First-principles data

r²SCAN+rVV10 run on amorphous SiO2 of ordinary density, built by bond switching, one He atom, at one cell's bottleneck, in a ring of 8 Si and 8 O atoms, centred 2.12 Å from the nearest atom of the undisturbed glass, closest contact He to O 2.34 Å (remark: the glass is a bond-switching model) finished: hop length = 6.0 angstrom, maximum net host-atom displacement Δr_max for the jump = 0.0 angstrom, hopping barrier for that one jump from its shallower minimum, using coarser settings = 0.23 eV, ΔE‡ for that one hop from the deeper to the shallower site (coarser settings) = 0.24 eV